Computed values

| Crystal | Functional | Remark | Periphery-diffusion hopping rate per path along the foot of the step at 25 °C [s⁻¹] | Periphery-diffusion hopping rate per path along the foot of the step at 100 °C [s⁻¹] | Periphery-diffusion hopping rate per path along the foot of the step at 250 °C [s⁻¹] | Periphery-diffusion hopping rate per path along the foot of the step at 400 °C [s⁻¹] |
|---|---|---|---|---|---|---|
| single Mn adatom at a triangular-microfacet step edge (B step) on the (111) face of Pd | transition-state theory on r²SCAN+rVV10 with PBEsol's prefactor | this method missed its lab check on barriers; the slab's magnetism may be an artefact | 1.9e+07 | 2e+08 | 2.9e+09 | 1.3e+10 |
| single Mg atom adsorbed at an A-type, square-microfaceted step of Os(0001) | transition-state theory on PBEsol with r²SCAN+rVV10's prefactor | the same calculation in r2SCAN+rVV10 missed its lab check on barriers | 2e+06 | 3.9e+07 | 1.1e+09 | 7.4e+09 |
| a single Pd adatom at an A step (with a square microfacet) of Hf(0001) | transition-state theory on r²SCAN+rVV10 with PBEsol's prefactor | this method missed its lab check on barriers; the slab's magnetism may be an artefact | 1500 | 110000 | 1.5e+07 | 2.2e+08 |
| single Au atom adsorbed at an A-type, square-microfaceted step of Ru(0001) | transition-state theory on r²SCAN+rVV10 with PBEsol's prefactor | this method missed its lab check on barriers; the program warned about an electronic state; the slab's magnetism may be an artefact | 210000 | 5.7e+06 | 2.4e+08 | 1.9e+09 |
| a single W adatom at an A step (with a square microfacet) of Cu(111) | transition-state theory on PBEsol with r²SCAN+rVV10's prefactor | the same calculation in r2SCAN+rVV10 missed its lab check on barriers; the adatom is metastable, as it's lower once it enters or rearranges the surface | 69000 | 2.2e+06 | 1.2e+08 | 1.1e+09 |
| single Mg adatom at a triangular-microfacet step edge (B step) on the (111) face of Pt | transition-state theory on RPBE with PBEsol's prefactor | the same calculation in r2SCAN+rVV10 missed its lab check on barriers; the program warned about an electronic state | 6.4e+08 | 3.4e+09 | 2.2e+10 | 6.2e+10 |